r2SCAN gives Mgᵢ in wurtzite zinc monoxide in P6₃mc (charge state +2) a distance from Mg to O (the nearest O) of 1.95 Å, a distance from Mg to O (the 2nd to 3rd nearest O) of 2.08 Å, a distance from Mg to O (the 4th to 5th nearest O) of 2.18 Å, a distance from Mg to O (the 6th nearest O) of 2.45 Å, a distance from Mg to Zn (the 2 nearest Zn) of 2.49 Å and a distance from Mg to Zn (the 3rd nearest Zn) of 2.53 Å.